First-principles data

* SnAuZr$_{4}$C$_{2}$ [P$\bar{6}$m2], neutral point defect C$_{\mathrm{i}}$, 32-atom host supercell, chemical potentials taken from the elemental phases: PET-MAD-S 1.6 (machine-learned potential) ΔE$_{f}$ 1.25 eV
* Ir$_{2}$Ti$_{2}$Ca [I4/mmm], neutral point defect Ir$_{\mathrm{i}}$, 25 atoms per supercell: GGA-PBEsol electronic density of states near the Fermi level (within about 0.4 eV) 0.624 states/eV per atom
* Sc$_{3}$Te$_{4}$ [Cmmm], point defect Br$_{\mathrm{Te}}$ (5-fold site), 1/16 substitution: r²SCAN electronic density of states near the Fermi level (within about 0.4 eV) 0.450 states/eV per atom
* In$_{3}$RuY$_{2}$ [P6$_{3}$/mmc], (10$\bar{1}$0) surface plane, slab thickness = 10.0 Å: HSE workfunction 3.46 eV
* β1-Ni$_{3}$Si, point defect Rh$_{\mathrm{Ni}}$, 1/24 substitution: OFR2 electronic density of states near the Fermi level (within about 0.4 eV) 0.675 states/eV per atom
* AuPdV [I4mm], (110) surface plane, slab thickness = 3.9 Å: DFT-LDA (remark: doubtful) total magnetic moment per atom 0.46 Bohr magnetons per atom
* Zn$_{2}$LaSrSi$_{2}$ [P$\bar{3}$m1], (11$\bar{2}$0) surface plane, slab thickness = 8.4 Å: WC surface energy γ 1.39 J m-2
* Sn$_{2}$VS$_{2}$Se$_{4}$ [Cm], sheet, 1 monolayer: HSEsol largest on-site spin moment 1.343 μB